Simulation summary

Compound; Space group; Case; Theory; Result
YZn2Ge2(001) slab; Cmcm; 6.0 Å film; r2SCAN; density of states within about 0.2 eV of the Fermi level 0.482 states/eV per atom
Fe2TlSe2; I4/mmm; -; HSE06; "density of states within about 0.2 eV of the Fermi level 0.328 states/eV per atom; spin polarisation near the Fermi level -49.71 %; largest spin moment on one atom 3.253 μB"
BaSrRhGe; R3m; -; r²SCAN+SOC; density of states within about 0.2 eV of the Fermi level 0.995 states/eV per atom
La2AgCu(100) slab; Pmn2_1; 9.4 Å film; BEEF-vdW; density of states within about 0.2 eV of the Fermi level 1.186 states/eV per atom
LaCoAl; P21/c; (001) surface, 10.1 Å film; HSE12; density of states within about 0.2 eV of the Fermi level 0.357 states/eV per atom
Ti3Sb; Pm-3m; -; PBEsol; "density of states within about 0.2 eV of the Fermi level 1.466 states/eV per atom; mean Fermi velocity 2.343 10⁵ m/s"
Pd3Te2; R32; -; r2SCAN; density of states within about 0.2 eV of the Fermi level 0.333 states/eV per atom
TaTi2SiC4(11-20) slab; P3m1; 8.2 Å film; HSE06; density of states within about 0.2 eV of the Fermi level 0.123 states/eV per atom
Ba2Ag(100) slab; I4/mmm; 12.2 Å film; r2SCAN; density of states within about 0.2 eV of the Fermi level 0.929 states/eV per atom
ZrSb(010) slab; Cmcm; 15.6 Å film; mTASK; density of states within about 0.2 eV of the Fermi level 0.563 states/eV per atom
Ba2PtAuAl4; -; slab cut parallel to the (010) plane, about 8 Å thick (on the ordered crystal's own axes), with In for the outermost Al; r2SCAN; density of states within about 0.2 eV of the Fermi level 0.693 states/eV per atom
PdNi2Sn4(10-11) slab; R-3m; 10.6 Å film; GAM; density of states within about 0.2 eV of the Fermi level 0.468 states/eV per atom